DFT results

hafnium zirconate (HfZrO4) (Pc), Ta_Hf–Al_Zr complex, polar orthorhombic phase, Hf and Zr in alternate (001) planes, charge 0, atom: Al with 6 O at 1.90 to 2.10 Å, part of the defect by r2SCAN meta-GGA => QTAIM atomic charge of Al in the ground state 2.52 e
chlorinated α-phase Al2O3(0001) bearing 5.1 terminal chlorine (Cl) and 5.1 bridging OH groups per nm², surface Al atom (bonded to 3 O and Cl, and to O of the adsorbate; 1.8 Å below the adsorbate-free surface's top heavy atom) beside the adsorbed product of the step O-H* + AlMe2(OiPr) → O-AlMe(OiPr)* + CH4, coverage = 0.73/nm2 by r²SCAN on r²SCAN+rVV10 geometries (remark: the product may have lower forms) => atoms-in-molecules (AIM) charge on Al in the ground state 2.48 e, Bader atomic charge q(Al) in the core-hole final state, hole charge counted 2.84 e
aluminium nitride (AlN), V_N–Y_Al complex, charge +3, atom: Al with 4 N at 1.83 to 2.10 Å and 3 Al at 2.60 Å, 2.7 Å from the defect by r2SCAN meta-GGA => QTAIM atomic charge of Al in the ground state 2.37 e, Bader charge difference Δq of Al (defective minus pristine crystal) -0.03 e
rhombohedral lanthanum aluminium oxide (R-3c), V_O–N_O complex, charge +3, atom: Al with 4 O at 1.75 to 1.84 Å and 1 N at 1.87 Å, 1.9 Å from the defect by r2SCAN meta-GGA => QTAIM atomic charge of Al in the ground state 2.46 e, Bader charge difference Δq of Al (defective minus pristine crystal) -0.06 e
SiO2(101) (α-cristobalite, 4.9 OCH3 nm⁻²), Al atom (in C2H6Al; bonded to 2 C, and to 2 O of the surface) of reacted AlMe3 (split into C2H6Al (on O) and C2H6 (with CH3 from the slab, with no bond to the surface)), coverage = 0.61/nm2 by r²SCAN on r²SCAN+rVV10 geometries (remark: other products may be lower) => atoms-in-molecules (AIM) charge on Al in the ground state 2.37 e, Bader atomic charge q(Al) in the core-hole final state, hole charge counted 2.58 e, screening electrons gained by the adsorbate with the core hole (Bader count, which overstates charge transfer) 0.29
hexagonal osmium (Os) (P6_3/mmc), aluminum on an osmium site at an I2-type (0001) stacking fault by r2SCAN meta-GGA => Bader charge of Al at the site nearest the fault plane 2.17 e, nearest-neighbour distance of Al at the site closest to the fault plane 2.737 Å, net atomic charge of Al from Bader analysis, far from the fault 2.25 e, nearest-neighbor distance of Al far from the fault 2.696 Å, defect relaxation volume away from the fault, in the bulk-like region 0.3 Å3
4H-carborundum, Ti_Si–Al_Si complex, 4H polytype, charge -1, on the Si site with 4 C at 1.89 to 1.90 Å and the Si site with 4 C at 1.88 to 1.89 Å, atom: Al with 4 C at 1.97 to 1.98 Å, part of the defect by r2SCAN meta-GGA => QTAIM atomic charge of Al in the ground state 2.29 e
orthorhombic nickel trialuminide (NiAl3) (Pnma), Fe3C-type structure, lattice parameters c < a < b by r2SCAN meta-GGA => Bader charge of Al on the site beside 3 Ni and 7 Al 1.46 e, Bader charge of Al on the site beside 3 Ni and 6 Al 1.33 e, net Bader charge of Ni on the site with 9 Al nearest neighbors -4.26 e
Al interstitial in a-La2Hf2O7, charge state +3, averaged over cells by r2SCAN meta-GGA (remark: a learned potential made the glass) => Bader charge of Al at the migration saddle point 2.54 e, transition-state total magnetic moment for migration 0.0 Bohr magnetons, minimum Al–neighbour separation at the saddle point of the migration path 1.73 Å, strain energy of the glass at the transition state of migration 7.93 eV
hexagonal titanium diboride (TiB2) (P6/mmm), added Al atom, on a B site, having kicked out the B atom by r2SCAN meta-GGA => Bader charge on Al 1.95 e, μ(Al) 0 Bohr magnetons, relaxation volume ΔV_rel 20.4 Å3, closest Al-B contact 1.94 Å, closest Al-Ti contact 2.44 Å
trigonal Pd2Al3 (P-3m1), D5₁₃ (Ni2Al3 prototype) by r2SCAN meta-GGA => Bader charge of Al on the site beside 6 Pd and 6 Al 1.80 e, Bader charge of Al on the site beside 5 Pd and 6 Al 1.72 e